SnGeSe2 (Cm, #8) | LDA | excess enthalpy over a mechanical mixture of I4/m GeSe and I4/m SnSe 5.917 meV atom⁻¹